DFT results

* α-ThSi2-type SrSi2, (1 1 2) slab, terminated by Si over Sr: DFT (r2SCAN) isotropic part of the surface stress tensor (positive for tension) 1.1 N/m
* tetragonal CdBeSi2As4 (#82): DFT (r2SCAN) minimum beryllium–arsenic bond distance d_min 2.31 angstrom, minimum silicon–arsenic bond distance d_min 2.36 angstrom, minimum cadmium–arsenic bond distance d_min 2.58 angstrom
* trigonal CoNiAsO6 (#163), (10-10) slab, terminated by AsO2 (out of CoAsO4) over CoO2 (out of CoAsO4) and Ni2O4: DFT (r2SCAN) Co magnetic moment (topmost sites, within atomic spheres) 0.38 μB, Ni magnetic moment (topmost sites, within atomic spheres) 1.69 μB
* 4H-SiC, chlorine substituting for carbon complexed with nitrogen at an interstitial site: DFT (r2SCAN) (0/-) defect level above the top of the valence band 2.54 eV
* theta-Al2O3, gallium substituting for aluminum complexed with a vacant oxygen site: hybrid DFT (HSE06) (remark: Ga_Al–v_O(+2) has rearranged away from the named sites) net spin moment at charge +2 0 μB
* rhombohedral AlLaO3 (#167), oxygen-vacancy-assisted migration of oxygen-site sulfur, q = +2: DFT (r2SCAN) 3D migration barrier 1.14 eV, maximum E_saddle among steps that move the dopant 1.14 eV
* LaCrO3 (Pm-3m), (211) surface, ending in half a plane of O over LaCrO, from the bulk band edges: hybrid DFT (HSE06) ionisation energy 6.03 eV
* rhombohedral alite (Ca3SiO5), neutral vacant oxygen site, 3a position, fractional coordinates 0, 0, 0.16, oxygen-rich environment: DFT (r2SCAN) (remark: Another defect let the crystal relax to a form that is 6 meV per atom lower, so the crystal is unstable at 0 K, and these numbers are for the undistorted form) formation energy of the unrelaxed defect 6.26 eV, change in total magnetic moment 0.0 μB
* beta-Si3N4 (#176), germanium substituting for silicon complexed with a vacant nitrogen site: DFT (r2SCAN) metastable (3+/2+) defect level above the top of the valence band -0.19 eV
* orthorhombic indium aluminum nitride InAlN2 (#26), (1 1 0) slab, terminated by InAlN2 over InAlN2, from the bulk band edges: DFT (r2SCAN) EA 3.71 eV
* orthorhombic Pt-Au-Zn compound Pt2AuZn4 (#65), (1 1 0) slab, terminated by half a layer of Zn over Zn and Pt: DFT (r2SCAN) isotropic part of the surface stress tensor (positive for tension) 1.8 N/m
* CaBe2Ge2-type Ni2LaAs2, (0 0 1) slab, terminated by La over As and, on the other side, terminated by Ni over 2 As: DFT (r2SCAN) mean specific surface energy 1.37 J/m2, mean direction-averaged surface stress (tensile positive) 0.6 N/m